α-Al2O3 (R-3c, #167), interstitial silicon (Si_i), charge +2, no free-carrier scattering, averaged over directions; PBEsol (partly with r2SCAN force constants) + T-matrix and Boltzmann transport (remark: the same calculation in r2SCAN missed its lab check on dopants that give free carriers; the defect's scattering is probably a little low); lattice heat conductivity for 1 × 10¹⁷ defects per cubic centimetre at 300 K: 36.4 W m⁻¹ K⁻¹; lattice thermal conductivity (LTC) with 1 × 10^18 defects/cm^3 at T = 300 K: 36.2 W m⁻¹ K⁻¹; lattice thermal conductivity κl (300 K, 1e19 defects/cm³): 34.0 W m⁻¹ K⁻¹; kph (300 K, defect conc. 1e20 cm⁻³): 23.8 W m⁻¹ K⁻¹; lattice thermal conductivity at 300 K for a defect concentration of 1 × 10²¹ cm⁻³: 11.1 W m⁻¹ K⁻¹
AlN, substitutional ruthenium impurity at the aluminum site (RuAl), charge -2, 3 unpaired electrons, no free-carrier scattering, averaged over directions; PBEsol (partly with r2SCAN force constants) + T-matrix and Boltzmann transport (remark: the same calculation in r2SCAN missed its lab check on dopants that give free carriers; the defect's scattering is probably a little low; leaves out scattering by the defect's spin or reorientation); lattice heat conductivity for 1 × 10¹⁷ defects per cubic centimetre at 300 K: 310 W m⁻¹ K⁻¹; lattice thermal conductivity (LTC) with 1 × 10^18 defects/cm^3 at T = 300 K: 295 W m⁻¹ K⁻¹; lattice thermal conductivity κl (300 K, 1e19 defects/cm³): 226 W m⁻¹ K⁻¹; kph (300 K, defect conc. 1e20 cm⁻³): 96.9 W m⁻¹ K⁻¹; lattice thermal conductivity at 300 K for a defect concentration of 1 × 10²¹ cm⁻³: 28.1 W m⁻¹ K⁻¹